With r2SCAN, we obtain for SrZn2As2 (space group P-3m1) (element: Sr) a lowest frequency by r2SCAN among the optical phonons at the zone's centre and the waves that double the cell of 37 cm⁻¹.

With r2SCAN, we obtain for Rb3AgO (space group P6_3/mmc) (element: Ag) a lowest frequency by r2SCAN among the optical phonons at the zone's centre and the waves that double the cell of 6 cm⁻¹.

With r2SCAN, we obtain for velikite (Cu2HgSnS4) (element: Cu) a lowest frequency by r2SCAN among the optical phonons at the zone's centre and the waves that double the cell of 32 cm⁻¹.